Simulation summary

vdW-DF-cx predicts that Cd2N2SeS5 [P1] has a mean density of states in a window of roughly ±0.4 eV centred on EF of 0.174 states/eV per atom.
SCAN+rVV10 gives Mg2Bi2O7 [No. 12] an average electron effective mass of 0.23 m_e.